First-principles data

| Formula | Space group | System | Method | Result |
|---|---|---|---|---|
| WMo3S2Te6 | P-6m2, #187 | chlorine dopant on a sulfur site (Cl_S), substituted fraction x = 1/6 | DFT-PBE | theoretical gap between filled and empty levels 0.000 eV |
| BP (boron phosphide) | P6_3/mmc, #194 | - | DFT-PBEsol | theoretical gap between filled and empty levels 0.000 eV |
| TaNb2BiO10 | Amm2, #38 | hafnium dopant on a niobium site (Hf_Nb) (site 1 of 2), substituted fraction x = 1/4 | hybrid DFT (HSE06) | theoretical gap between filled and empty levels 0.681 eV; net spin moment of the cell 1 μB; largest spin moment on one atom 0.235 μB |
| Ge6Si | C2/m, #12 | neutral germanium vacancy (V_Ge) (site 5 of 6), supercell size: 42 atoms | DFT-PBEsol | theoretical gap between filled and empty levels 0.000 eV |